initially clean a-HfO₂ carrying 10.0 HF per square nanometre, recoil ejection of H from the surface, primary knock-on atom H, 2.12 Å deeper than the outermost atom, 1 H–F bond to the slab, directed along the normal toward vacuum, 1.19 nm² cell, 0 K | r2SCAN molecular dynamics (remark: not checked against measurements; a learned potential made the glass) | outward kinetic energy left to the H once it has escaped (estimated after a recoil of 7.709 eV) 0.11 eV | outward kinetic energy left to the H once it has escaped (estimated after a recoil of 8.714 eV) 1.53 eV